| Formula | Case | Theory | Remark | Zr 3d5/2 binding energy (referenced to the vacuum level of the adsorbate-free surface, calibrated to one measured line) [eV] |
|---|---|---|---|---|
| bare ($\bar{1}$11) surface of monoclinic ZrO$_2$ | surface Zr atom (bonded to 6 O, and to C of the adsorbate; 1.3 Å below the adsorbate-free surface's top heavy atom; one of 3 alike) beside intact adsorbed MgCp2, coverage 0.75 per nm² | PBEsol ΔSCF on r2SCAN+rVV10 geometries | its lab check passed, but had no case like this; partly dissociated, with a bond stretched by over 18%; its calibration, in a metal, may not carry over; less sure for a transition metal in a compound | 186.43 |